According to GGA-PBEsol, RbBrCl2 (space group P63/mmc) has a ⟨ε_∞⟩ of 2.497, a n_∞ (orientational average) of 1.580 and a birefringence Δn (n_e − n_o) of 0.498.
At the r²SCAN level, Co8Sn (space group I4/mmm) shows a ΔE_f of 0.07 eV atom⁻¹.
At the r²SCAN level, monoclinic Y2Ag2TeSSe2 (space group Cm) shows a ρ_calc of 5.862 g/cc, an average nearest-neighbor distance ⟨d_NN⟩ of 2.716 Å, an a of 9.748 Å, a unit-cell parameter b of 9.565 Å, a lattice parameter c of 4.322 Å and a conventional-cell β of 91.61 degrees.
At the optB88-vdW level, triclinic Hf2TiSe3S3 (space group P1) (remark: doubtful: it includes the strain energy of another functional's geometry) shows an energy relative to the composition-weighted average of Hf2TiSe6 and Hf2TiS6 in their R-3 forms of 1.619 meV/atom.
According to MACE-MPA-0 (machine-learned potential), tetragonal AgNaCdSiS4 (space group I-4) has a cell volume per atom of 24.0 Å3/atom.
According to GGA-PBEsol, trigonal Y2ZrN3 (space group P-3m1) (under 4 GPa) has a lowest zone-centre optic mode frequency (negative when imaginary) of 140.2 cm-1.
According to HSE06, W3In (space group Pm-3n) has a Poisson's ratio (Hill) of 0.299, an aggregate compressional wave velocity V_P of 5.017 km/s, a transverse wave speed c_T in a polycrystalline solid of 2.685 km/s and a Debye temperature from elastic constants of 350.4 K.
At the HSE06 level, tetragonal MgHgS2 (space group I-42d) shows a theoretical band gap of 2.29 eV.
At the MACE-MPA-0 (machine-learned potential) level, hexagonal YNi3Ag2 (space group P6/mmm) shows a lowest zone-centre optic mode frequency (negative when imaginary) of -41.77 cm-1.
According to G0W0+BSE, rhombohedral CsRbHCl (space group R3m) ((0001)-plane biaxial strain: +0.8%) has an electron–hole binding energy of the lowest direct excitonic state of 1.259 eV, a lowest dipole-allowed exciton energy of 4.501 eV and a RI at 589 nm (incl. excitons) of 1.709.
According to GGA-PBEsol, Al7GaP3As4Sb (space group Pm) has an effective mass of electrons of 0.30 m_e.
According to HSE06, orthorhombic TaMoAuPt (space group Pmmm) has a bulk elastic modulus of 254 GPa.
At the MACE-MPA-0 (machine-learned potential) level, La2OS2 (space group Ibam) shows a cell volume per atom of 22.5 Å3/atom.
According to HSE06, rhombohedral MgTiF6 (space group R-3) has a theoretical E_g^dir of 6.936 eV.
According to SevenNet-l3i5 (machine-learned potential), tetragonal CdMgSe2 (space group P4/mmm) has a cell volume per atom of 22.5 Å3/atom.
At the BEEF-vdW level, hexagonal ZrTiOSe (space group P-6m2) shows a cell volume per atom of 15.1 Å3/atom.
According to GGA-PBEsol, rhombohedral In3Ga2P3Sb2 (space group R3m) (+2% uniaxial deformation along [1-100]) has a theoretical band gap of 0.00 eV.
At the MS1 level, Sc2BiS (space group C2/m) shows a cell volume per atom of 22.0 Å3/atom.
According to optB88-vdW, rhombohedral InGa2B2As5 (space group R3m) (remark: doubtful: it includes the strain energy of another functional's geometry) has a ΔE_f of 0.08 eV atom⁻¹.
At the PET-OMat-S (machine-learned potential) level, hexagonal LiMgSb (space group P6_3mc) shows a lowest zone-centre optic mode frequency (negative when imaginary) of 55.28 cm-1, a directionally averaged lattice thermal conductivity κ_L at 300 K of 3.068 W/mK, a lattice thermal conductivity perpendicular to the c axis at 300 K of 3.010 W/mK, a lattice contribution to the c-axis thermal conductivity at 300 K of 3.183 W/mK and a directionally averaged lattice thermal conductivity at 300 K without isotope scattering of 3.086 W/mK.
According to OFR2, tetragonal CuHf2P3 (space group P-4m2) has a cell volume per atom of 16.1 Å3/atom.
According to PET-OMat-S (machine-learned potential), monoclinic Na2SnCd2Te4 (space group C2/m) has a cell volume per atom of 33.2 Å3/atom.
At the GGA-PBEsol level, orthorhombic Ba2SrAu (space group Amm2) shows a lowest zone-centre optic mode frequency (negative when imaginary) of 44.24 cm-1.
At the vdW-DF3-opt2 level, orthorhombic W2IrAg (space group Pmmm) shows a DOS within ~0.2 eV of E_F of 0.555 states/eV per atom and a mean Fermi velocity ⟨v_F⟩ of 4.599 10⁵ m/s.
At the r²SCAN level, wurtzite CdSe (space group P63mc) (+1% uniaxial strain along [1-100]) shows a strain-induced change in total energy of 0.299 meV/atom and a longitudinal stress in uniaxial tension (+) or compression (−) of 0.429 GPa.
At the TASK level, BeHg3S4 (space group P-43m) shows an effective mass of electrons of 0.17 m_e.
According to r²SCAN, tetragonal MgHgSn2P4 (space group I-4) has a lowest zone-centre optic mode frequency (negative when imaginary) of 52.71 cm-1.
According to HSE06, CsRbGeBrCl3 (space group Imm2) has a cell volume per atom of 35.3 Å3/atom.
At the rSCAN level, rhombohedral CaNiLiGa (space group R3m) (remark: doubtful: it includes the strain energy of another functional's geometry) shows a ΔE_f of -0.29 eV atom⁻¹.
According to r²SCAN, monoclinic Al5N3As2 (space group Cm) has a DOS within ~0.2 eV of E_F of 0.027 states/eV per atom.
According to HSE06, orthorhombic ScTiAg2 (space group Pmma) (remark: doubtful) has a cell volume per atom of 19.1 Å3/atom.
According to HSE06, trigonal Rb2HfCl6 (space group P-3m1) (keeping the Rb2TiCl6 lattice) has a theoretical E_g^dir of 5.382 eV.